reaction cyclo[CH2CH2CHCHCH]* → CpH* + H* on Si-terminated IrSi(011) (axes b < a < c) by harmonic transition-state theory on optB88-vdW//rev-vdW-DF2 (remark: the same calculation in rev-vdW-DF2 missed its lab check on barriers) -> log10 of the forward rate constant in s⁻¹ at 200 °C 1.6, log10 of the forward rate constant in s⁻¹ at 300 °C 3.6, log10 of the forward rate constant in s⁻¹ at 400 °C 5.0, base-10 logarithm of the per-site reverse rate constant in s⁻¹ at 300 °C and unit coverages 4.1
ferroelectric Pca2_1 Hf0.5Zr0.5O2(001) film sandwiched between W(110) electrodes under short-circuit conditions, 8 cation planes thick, ordered alloy, bcc W strained to fit the film, abrupt single-domain model, polarization counted from cubic fluorite, with 1/2 O removed and 1/2 F added for each outermost cation at its top interface, at the top electrode by LDA on r2SCAN+rVV10 geometries (remark: the same calculation in r2SCAN+rVV10 missed its lab check; includes any change in the interface's bonding) -> n-type SBH difference between polarization states (away from minus toward the electrode) -0.31 eV
amorphous Si3N4 with 4.3 NH2 and 4.3 NH per nm², carrying the product of RuO4 → RuO4* (with new covalent bonds), reaction RuO2(μ-O)2* + H2 → (RuO2(μ-O)2·H2)* (with its H-H bond parted), 1.16 nm² cell by r2SCAN+rVV10 (remark: not checked against measurements; a spin crossing wasn't calculated; its edge-sharing tetrahedra may be unusually reactive; one patch of a glass that a learned potential made; the precursor's own reaction is doubtful; the slab has a lower form) -> activation barrier from the adsorbed state 0.73 eV, apparent activation energy relative to the separated reactants 0.64 eV
cyclo[CH(SiI2)CHCHCHCH]* to cyclo[CH(SiI)CHCHCHCH]* + I* over Ru/Si-terminated CsCl-type RuSi(110) by optB88-vdW//rev-vdW-DF2 (remark: not checked against measurements) -> reaction energy with each species adsorbed separately -0.26 eV
a free-standing (100) film of 6 cation layers cut from θ (C2/m) Al2O3, indexed on a 11.8 × 2.9 × 5.6 Å cell, 2×1 cell, with 1 × (O added as a peroxide) on each face per 33 Å² cell by one-shot HSE06 on r2SCAN+rVV10 orbitals and geometries (remark: not checked against measurements) -> surface energy (mean of both faces, relative to the crystal and free O2 at 0 K) 1.29 J/m^2, formation energy from bulk corundum (α, R-3c) and free O2 molecules at 0 K 263.9 meV per cation, energy of the crystal that it was cut from relative to the bulk α (corundum, R-3c) phase 45.1 meV per cation, energy to add oxygen from O2 to the adsorbate-free film as peroxide, per added atom (negative if downhill) 1.251 eV, ΔIP vs. bare film (bulk VBM reference, mean of both surfaces) 0.34 eV
amorphous InGaZnO4 of low density (5.24 g/cm³), H atom (neighbours Zn at 1.62 Å (which has 3 O), Zn at 1.76 Å (4 O); nearest O at 2.54 and 2.58 Å) at an O vacancy holding two H (charge 0; as two H on metals; the missing O was bonded to 2 In and 2 Zn; nearest metals In at 1.9 Å, In at 2.2 Å, Zn at 2.3 Å, Zn at 2.3 Å and Ga at 3.4 Å) by HSE06 on r2SCAN geometries (remark: such values missed their lab check, which had only other elements; a learned potential made the glass) -> quadrupolar coupling C_Q(²H) 0.051 MHz, quadrupolar asymmetry 0.65
wet-etch step in which aqueous F⁻ breaks the Si-Ge bond of the SiGe cluster model SiH2(GeH3)-GeH3, 3 further explicit waters, etchant at 1 mol/L, an alternative to the lowest path found, associative path by LC-ωPBE-D3(BJ)/SMD//B3LYP-D4 (remark: this method missed its lab check; rough, as a constrained structure stands in for a saddle; ωB97M-V's barriers for Ge and SiGe are far above those from measured etch rates) -> overall free-energy barrier ΔG‡ (25 °C, largest climb from the reactants or any earlier minimum) 102.6 kJ mol⁻¹
reaction Mo(C6H6)(CO)3(g) + O3(g) → Mo(s) + C6H6(g) + 3 CO2(g) by ωB97M-V with measured sublimation enthalpies (remark: this method missed its lab check) -> enthalpy change of the reaction at 298 K -10.31 eV
amorphous mixed oxide of indium, gallium and zinc in the atomic proportions 5:1:3, O atom (bonded to 2 In, 1 Ga and 1 Zn at 1.92 to 2.28 Å), defect-free, quenched sample 1 by HSE06 on r2SCAN geometries (remark: such values missed their lab check; a learned potential made the glass) -> C_Q(¹⁷O) -1.91 MHz
Si(111) with one Cl on each top Si atom, etch step (*Si)2SiCl2 + Cl(g) → (*Si)SiCl3 + *Si• (Cl• breaking the Si-Si back bond; once the site has reacted with 1 Cl2), 1.15 nm² cell by rev-vdW-DF2//r2SCAN+rVV10 (remark: not checked against measurements; an adsorbed atom starts beneath the surface; includes the strain of a crowded layer; its electronic state is in doubt; other bonds change too; without the halogen atom's spin-orbit coupling) -> energy of the product relative to the separated reactants -2.66 eV
cyclo-CH(O)CH2CH2CHCHCH2CH2CH adsorption structure on Rh(111) by rev-vdW-DF2 (remark: this method missed its lab check) -> formation energy taking H2O(g), CH4(g) and H2(g) as reference states 6.93 eV
La-doped rutile TiO2 with 2 La replacing Ti and 1 O vacancy per 8 formula units, lowest arrangement found, stress-free, space group P1, the ideal rutile cell's axes a ≤ b, single domain at 0 K and fixed strain by r2SCAN+rVV10 with PBEsol's Born charges and ε∞ (remark: this method missed its lab check; the rutile cell is probably only metastable; the rutile cell is partly reconstructed; undoped rutile TiO2 comes out much too soft) -> relative permittivity ε_r in the c direction from the D–E chord between ±1 MV/cm 25.1, electric polarisation induced by a 1 MV/cm field in the less polarisable sense of the c axis 2.12 μC/cm2, capacitive energy density on charging to 1 MV/cm along +c or −c, whichever is dielectrically stiffer 1.05 J/cm³, induced dipole moment per unit volume at 1 MV/cm along +c or −c, whichever is dielectrically softer 2.15 μC/cm2, U_stored (E = 1 MV/cm, E ∥ c, softer polarity) 1.08 J/cm³